Computed values

At the r2SCAN+rVV10 level, Fr2 Se2 Sn1 Te1 [C2/m, No. 12] shows an atomic volume of 43 Å3/atom. According to r2SCAN, Ba1 Ge1 Li2 S4 [I4̄2m, No. 121] has an atomic volume of 23 Å3/atom.